DFT results

| Formula | System | Theory | Remark | Result |
|---|---|---|---|---|
| the aqueous equilibrium [TaO(OH)4(H2O)]⁻ + H4SiO4 ⇌ [TaO(H3SiO4)(OH)3(H2O)]⁻ + H2O | ligand, in any protonation state: silicate | ωB97M-V/C-PCM//B3LYP-D4 with no outer waters | not checked against measurements, and ωB97M-V/SMD's mean absolute error on binding constants is 8.1 log units | common logarithm of the reaction equilibrium constant at 25 °C 6.1 |
| aqueous complexation of [MoO2(OH)2(H2O)] by C2H4O2 to produce [MoO2(C2H3O2)(OH)(H2O)2] | ligand, in any protonation state: acetate | DLPNO-CCSD(T)/CBS//B3LYP-D4 plus ωB97M-V/SMD solvation with no outer waters | not checked against measurements, and ωB97M-V/SMD's mean absolute error on binding constants is 8.1 log units | common logarithm of the reaction equilibrium constant at 25 °C -0.7 |
| [TaOCl(OH)3(H2O)]⁻(aq) + Cl⁻(aq) + H⁺(aq) ⇌ [TaCl2(OH)4]⁻(aq) + H2O | - | PBE0-D3(BJ)/SMD//B3LYP-D4 with 12 explicit outer waters | not checked against measurements, and ωB97M-V/SMD's mean absolute error on binding constants is 1.8 log units | common logarithm of the reaction equilibrium constant at 25 °C -2.5 |
| reaction [WO2(OH)2(H2O)2] + C2H5NO2 ⇌ [WO2(C2H4NO2)(OH)(H2O)] + 2 H2O in aqueous solution | ligand, in any protonation state: glycinate | r2SCAN-D4/SMD//B3LYP-D4 with no outer waters | not checked against measurements, and ωB97M-V/SMD's mean absolute error on binding constants is 8.1 log units | common logarithm of the reaction equilibrium constant at 25 °C 2.7 |
| formation of [VO(O2)(H2O)4]⁺ from [VO2(H2O)4]⁺ and H2O2 in aqueous solution with release of H2O | ligand, in any protonation state: peroxide | PBE0-D3(BJ)/SMD//B3LYP-D4 with 12 explicit outer waters | not checked against measurements, and ωB97M-V/SMD's mean absolute error on binding constants is 1.8 log units | common logarithm of the reaction equilibrium constant at 25 °C 6.6 |
| ligand exchange reaction [Zr(OH)2(H2O)6]²⁺ + NH3 → [Zr(NH3)(OH)2(H2O)5]²⁺ + H2O in water | - | ωB97M-V/SMD//B3LYP-D4 with 12 explicit outer waters plus a DLPNO-CCSD(T) correction found without them | not checked against measurements, and ωB97M-V/SMD's mean absolute error on binding constants is 1.8 log units | common logarithm of the reaction equilibrium constant at 25 °C -0.3 |
| the aqueous equilibrium [ZrCl(OH)3(H2O)2] + Cl⁻ + H⁺ ⇌ [ZrCl2(OH)2(H2O)2] + H2O | - | ωB97M-V/SMD//B3LYP-D4 with 12 explicit outer waters | not checked against measurements, and ωB97M-V/SMD's mean absolute error on binding constants is 1.8 log units | common logarithm of the reaction equilibrium constant at 25 °C 0.5; standard Gibbs free energy of reaction at 25 °C -2.9 kJ/mol |
| reaction of [Zr(OH)4(H2O)2] with H⁺ and Cl⁻ in water to give [ZrCl(OH)3(H2O)2] and H2O | - | r2SCAN-D4/SMD//B3LYP-D4 with no outer waters and a literature proton hydration energy | not checked against measurements, and ωB97M-V/SMD's mean absolute error on binding constants is 8.1 log units | common logarithm of the reaction equilibrium constant at 25 °C 11.6 |
| ligand exchange between [SiO2(OH)2]²⁻ and C2H5NO2 in water (yielding [SiO(C2H3NO2)(OH)2]²⁻ + H2O) | ligand, in any protonation state: acetohydroxamate | r2SCAN-D4/SMD//B3LYP-D4 with 12 explicit outer waters | not checked against measurements, and ωB97M-V/SMD's mean absolute error on binding constants is 1.8 log units | common logarithm of the reaction equilibrium constant at 25 °C -1.4 |
| the aqueous equilibrium [TiO(H2O)5]²⁺ + C6H8O7 ⇌ [Ti(C6H7O7)(OH)(H2O)3]²⁺ + 2 H2O | ligand, in any protonation state: citrate | LC-ωPBE-D3(BJ)/SMD//B3LYP-D4 with no outer waters | not checked against measurements, and ωB97M-V/SMD's mean absolute error on binding constants is 8.1 log units | common logarithm of the reaction equilibrium constant at 25 °C 0.3 |
| association equilibrium [TiO(OH)4]²⁻ + H4SiO4 ⇄ [Ti(H3SiO4)(OH)5]²⁻ in aqueous medium | ligand, in any protonation state: silicate | ωB97M-V/SMD//B3LYP-D4 with 12 explicit outer waters | not checked against measurements, and ωB97M-V/SMD's mean absolute error on binding constants is 1.8 log units | common logarithm of the reaction equilibrium constant at 25 °C 3.8; standard Gibbs free energy of reaction at 25 °C -21.9 kJ/mol |
| aqueous ligand substitution [TaO(OH)4(H2O)]⁻ + H2O2 → [Ta(O2)(OH)4(H2O)]⁻ + H2O | ligand, in any protonation state: peroxide | ωB97M-V/SMD//B3LYP-D4 with no outer waters | not checked against measurements, and ωB97M-V/SMD's mean absolute error on binding constants is 8.1 log units | common logarithm of the reaction equilibrium constant at 25 °C 5.7; standard Gibbs free energy of reaction at 25 °C -32.7 kJ/mol |
| reaction of [Ge(OH)6]²⁻ with H3PO4 in water to give [Ge(HPO4)(OH)4]²⁻ plus 2 H2O | ligand, in any protonation state: phosphate | ωB97M-V/C-PCM//B3LYP-D4 with no outer waters | not checked against measurements, and ωB97M-V/SMD's mean absolute error on binding constants is 8.1 log units | common logarithm of the reaction equilibrium constant at 25 °C 27.6 |
| the aqueous equilibrium [MoO2(H3SiO4)(OH)(H2O)2] + H4SiO4 ⇌ [MoO2(H3SiO4)2(H2O)2] + H2O | ligand, in any protonation state: silicate | PBE0-D3(BJ)/SMD//B3LYP-D4 with 12 explicit outer waters | not checked against measurements, and ωB97M-V/SMD's mean absolute error on binding constants is 1.8 log units | common logarithm of the reaction equilibrium constant at 25 °C 1.1 |
| ligand-exchange equilibrium [Ge(H2PO4)(OH)3(H2O)] + H3PO4 ⇌ [Ge(H2PO4)2(OH)2(H2O)] + H2O in water | ligand, in any protonation state: phosphate | ωB97M-V/SMD//B3LYP-D4 with 12 explicit outer waters plus a DLPNO-CCSD(T) correction found without them | not checked against measurements, and ωB97M-V/SMD's mean absolute error on binding constants is 1.8 log units; a species may have a lower form | common logarithm of the reaction equilibrium constant at 25 °C 1.3 |
| reaction of [GeCl3(OH)] with H⁺ and Cl⁻ in water to give [GeCl4] and H2O | - | ωB97M-V/SMD//B3LYP-D4 with no outer waters and a literature proton hydration energy | not checked against measurements, and ωB97M-V/SMD's mean absolute error on binding constants is 8.1 log units | common logarithm of the reaction equilibrium constant at 25 °C 0.0; standard Gibbs free energy of reaction at 25 °C 0.1 kJ/mol |
| the aqueous equilibrium [MoO2F4]²⁻ + HF ⇌ [MoOF5(OH)]²⁻ | - | r2SCAN-D4/SMD//B3LYP-D4 with no outer waters | not checked against measurements, and ωB97M-V/SMD's mean absolute error on binding constants is 8.1 log units | common logarithm of the reaction equilibrium constant at 25 °C -9.3 |
| association equilibrium [TiO(OH)4]²⁻ + C2H5NO2 ⇄ [TiO(C2H4NO2)(OH)3(H2O)]²⁻ in aqueous medium | ligand, in any protonation state: glycinate | ωB97M-V/C-PCM//B3LYP-D4 with no outer waters | not checked against measurements, and ωB97M-V/SMD's mean absolute error on binding constants is 8.1 log units | common logarithm of the reaction equilibrium constant at 25 °C 6.3 |
| aqueous ligand substitution [Ge(OH)5]⁻ + C4H6O6 → [Ge(C4H4O6)(OH)3(H2O)]⁻ + H2O | ligand, in any protonation state: L-tartrate | ωB97M-V/SMD//B3LYP-D4 with 12 explicit outer waters | not checked against measurements, and ωB97M-V/SMD's mean absolute error on binding constants is 1.8 log units | common logarithm of the reaction equilibrium constant at 25 °C 11.9; standard Gibbs free energy of reaction at 25 °C -67.8 kJ/mol |
| aqueous equilibrium [TeO(OH)5]⁻ + C2H2O4 ⇌ [TeO(C2O4)(OH)3]⁻ + 2 H2O | ligand, in any protonation state: oxalate | PBE0-D3(BJ)/SMD//B3LYP-D4 with no outer waters | not checked against measurements, and ωB97M-V/SMD's mean absolute error on binding constants is 8.1 log units | common logarithm of the reaction equilibrium constant at 25 °C 6.6 |
| reaction of [TiO(OH)4]²⁻ with C6H6O2 in water to give [TiO(C6H4O2)(OH)2]²⁻ plus 2 H2O | ligand, in any protonation state: catecholate | ωB97M-V/SMD//B3LYP-D4 with 12 explicit outer waters plus a DLPNO-CCSD(T) correction found without them | not checked against measurements, and ωB97M-V/SMD's mean absolute error on binding constants is 1.8 log units | common logarithm of the reaction equilibrium constant at 25 °C 9.2 |
| the aqueous equilibrium [CrO2(OH)2] + HF ⇌ [CrO2F(OH)] + H2O | - | LC-ωPBE-D3(BJ)/SMD//B3LYP-D4 with no outer waters | not checked against measurements, and ωB97M-V/SMD's mean absolute error on binding constants is 8.1 log units | common logarithm of the reaction equilibrium constant at 25 °C 2.1 |
| reaction [As(OH)3] + C4H6O6 ⇌ [As(C4H4O6)(OH)] + 2 H2O in aqueous solution | ligand, in any protonation state: L-tartrate | PBE0-D3(BJ)/SMD//B3LYP-D4 with 12 explicit outer waters | not checked against measurements, and ωB97M-V/SMD's mean absolute error on binding constants is 1.8 log units; a structure keeps a stray imaginary mode | common logarithm of the reaction equilibrium constant at 25 °C 1.6 |
| aqueous equilibrium [WO3(OH)]⁻ + C6H6O2 ⇌ [WO2(C6H4O2)(OH)(H2O)]⁻ | ligand, in any protonation state: catecholate | LC-ωPBE-D3(BJ)/SMD//B3LYP-D4 with no outer waters | not checked against measurements, and ωB97M-V/SMD's mean absolute error on binding constants is 8.1 log units | common logarithm of the reaction equilibrium constant at 25 °C 3.9 |